Calculations on an O atom (bonded to 3 Ga; 2.72 Å from the defect) at interstitial H (charge +1; as a hydroxyl; nearest metals Ga at 2.3 Å, Ga at 2.4 Å, Ga at 2.7 Å, Ga at 2.9 Å and Ga at 3.1 Å) in amorphous Ga-Zn oxide (Ga:Zn = 5:1) with HSE06 on r2SCAN geometries (remark: such values missed their lab check; a learned potential made the glass) yield a ¹⁷O quadrupolar coupling constant C_Q of 4.87 MHz.
Calculations on an O atom (of a hydroxyl; neighbours Ga at 1.88 Å (which has 5 O), Zn at 2.02 Å (4 O); H at 0.994 Å; 0.99 Å from the defect) at interstitial H (charge +1; as a hydroxyl; nearest metals Zn at 2.2 Å, Ga at 2.3 Å, Zn at 2.4 Å, Zn at 2.6 Å and Ga at 2.6 Å) in amorphous gallium-zinc oxide (1:1 Ga:Zn) with HSE06 on r2SCAN geometries (remark: such values missed their lab check; a learned potential made the glass; the sign means little, as η is near 1) yield a ¹⁷O quadrupolar coupling constant C_Q of -5.01 MHz and an electric field gradient asymmetry parameter of 0.99.